Calculated properties

Task: estimate the DFT-r2SCAN result for CuVS3 (space group Pnma).
Answer: net magnetic moment μ 0.0 Bohr magnetons per atom

Q: What does DFT-r2SCAN give for Cu4HfW3O16 (space group P1) (remark: the magnetic order is undecided)?
A: The net magnetic moment μ is 0.0 Bohr magnetons per atom.

Q: What does r²SCAN+rVV10 give for ilmenite-type MgSnO3?
A: The net magnetic moment μ is 0.0 Bohr magnetons per atom.

Task: estimate the r²SCAN+rVV10 result for Cu2HgSnTe2S2 (space group C2).
Answer: net magnetic moment μ 0.0 Bohr magnetons per atom

Task: estimate the DFT-r2SCAN result for CsScF4 (space group Ama2).
Answer: net magnetic moment μ 0.0 Bohr magnetons per atom

Q: What does r²SCAN+rVV10 give for KAg2VO4 (space group I4/mcm)?
A: The net magnetic moment μ is 0.0 Bohr magnetons per atom.

Task: estimate the r²SCAN+rVV10 result for Mg10(CN2)9BrCl (space group P2/m).
Answer: net magnetic moment μ 0.0 Bohr magnetons per atom

Task: estimate the DFT-PBEsol result for purple plague (AuAl2) (space group Fm-3m).
Answer: net magnetic moment μ 0.0 Bohr magnetons per atom

Q: What does DFT-r2SCAN give for VWMn2Si8 (space group Pmmm)?
A: The net magnetic moment μ is 0.0 Bohr magnetons per atom.

Q: What does r²SCAN+rVV10 give for Pd2GaAlOs4As4Te6 (space group P-1)?
A: The net magnetic moment μ is 0.0 Bohr magnetons per atom.

Task: estimate the r²SCAN+rVV10 result for LiInO2 (space group Fd-3m).
Answer: net magnetic moment μ 0.0 Bohr magnetons per atom

Task: estimate the DFT-r2SCAN result for UReB4 (space group P-6m2).
Answer: net magnetic moment μ 0.3 Bohr magnetons per atom

Q: What does rev-vdW-DF2 give for Ba4InO (space group Cmcm) (remark: the magnetic order is undecided)?
A: The net magnetic moment μ is 0.2 Bohr magnetons per atom.

Task: estimate the r²SCAN+rVV10 result for AsO2 (space group P2_1).
Answer: net magnetic moment μ 0.0 Bohr magnetons per atom

Task: estimate the r²SCAN+rVV10 result for Be2PoTe (space group P3m1).
Answer: net magnetic moment μ 0.0 Bohr magnetons per atom

Task: estimate the DFT-r2SCAN result for Ta4W3As2 (space group I4/mmm).
Answer: net magnetic moment μ 0.0 Bohr magnetons per atom

Task: estimate the r²SCAN+U result for NaNiAsO4 (space group R-3).
Answer: net magnetic moment μ 0.0 Bohr magnetons per atom

Task: estimate the DFT-r2SCAN result for Ca2MnN3 (space group C2/c).
Answer: net magnetic moment μ 0.0 Bohr magnetons per atom

Q: What does DFT-r2SCAN give for Rb2CaO2 (space group Ibam)?
A: The net magnetic moment μ is 0.0 Bohr magnetons per atom.

Q: What does r²SCAN+rVV10 give for In8AlAs9 (space group I-4m2)?
A: The net magnetic moment μ is 0.0 Bohr magnetons per atom.

Task: estimate the HSEsol result for BiMgZnVO6 (space group Ama2).
Answer: net magnetic moment μ 0.0 Bohr magnetons per atom

Task: estimate the r²SCAN+rVV10 result for Th2CAs (space group I-42d).
Answer: net magnetic moment μ 0.0 Bohr magnetons per atom

Q: What does DFT-r2SCAN give for Nd12Pt7In (space group I4/mcm) (remark: 4f moments left out)?
A: The net magnetic moment μ is 0.0 Bohr magnetons per atom.

Task: estimate the r²SCAN+rVV10 result for SiO2 (space group P2/c).
Answer: net magnetic moment μ 0.0 Bohr magnetons per atom